DFT results

| Formula | Space group | System | Method | Result |
|---|---|---|---|---|
| ordered Ta$_{0.2}$Nb$_{0.8}$N | P$\bar{6}$m2 | Mo$_{\mathrm{Ta}}$ defect, on 1 of 4 sublattice sites | PET-MAD-S 1.6 (machine-learned potential) | substitution energy 1.76 eV |
| BiCa$_{2}$PSr | - | thin (110)-oriented layer, thickness ≈ 9 Å, indices referred to the ordered cell, As substituted for the outermost Bi | DFT (PBE) | mean distance to the nearest neighbour 2.893 Å; height between the outermost atoms 6.179 Å; distance from a replaced site to the nearest atom of the rest of the film 3.157 Å |